First-principles data

1. Sr<sub>2</sub>Ca<sub>4</sub>Bi<sub>3</sub>F<sub>2</sub> (strontium calcium bismuth fluoride) (space group I4/mmm): r2SCAN+rVV10 spectral position of the reflectivity minimum 420 nm, reflectivity at the dip wavelength 32 %
2. Au-Zn compound Au<sub>4</sub>Zn<sub>3</sub> (space group R-3m): r²SCAN spectral position of the reflectivity minimum 480 nm, reflectivity at the dip wavelength 67 %
3. KThPt<sub>2</sub>Sb<sub>2</sub> (potassium thorium platinum antimonide) (space group P-3m1): r2SCAN+rVV10 spectral position of the reflectivity minimum 480 nm, reflectivity at the dip wavelength 23 %
4. Ti<sub>6</sub>Au<sub>2</sub>ON (space group Fm-3m): r²SCAN spectral position of the reflectivity minimum 420 nm, reflectivity at the dip wavelength 36 %
5. iridium monoboride (space group P6<sub>3</sub>/mmc): r²SCAN spectral position of the reflectivity minimum 600 nm, reflectivity at the dip wavelength 43 %
6. Sr<sub>2</sub>LaGaO (strontium lanthanum gallium oxide) (space group P4/mmm): r2SCAN+rVV10 spectral position of the reflectivity minimum 400 nm, reflectivity at the dip wavelength 36 %
7. SrZn<sub>2</sub>Ge<sub>2</sub> (strontium zinc germanide) (space group I4/mmm): r²SCAN spectral position of the reflectivity minimum 450 nm, reflectivity at the dip wavelength 46 %
8. Sc<sub>3</sub>RhN (scandium rhodium nitride) (space group Cmcm): r²SCAN spectral position of the reflectivity minimum 520 nm, reflectivity at the dip wavelength 35 %
9. BaAgIn<sub>2</sub>Ge (barium silver indium germanide) (space group I4mm): r²SCAN spectral position of the reflectivity minimum 490 nm, reflectivity at the dip wavelength 56 %
10. Sr-Mg-Sn compound SrMg<sub>2</sub>Sn<sub>2</sub> (space group P4/nmm): r²SCAN spectral position of the reflectivity minimum 450 nm, reflectivity at the dip wavelength 49 %
11. Ta<sub>6</sub>Nb<sub>5</sub>Sb (tantalum niobium antimonide) (space group Immm): r²SCAN spectral position of the reflectivity minimum 430 nm, reflectivity at the dip wavelength 48 %
12. Ca<sub>2</sub>Pt<sub>3</sub>AlSi<sub>4</sub> (calcium platinum aluminum silicide) (space group P-4m2): r²SCAN spectral position of the reflectivity minimum 440 nm, reflectivity at the dip wavelength 33 %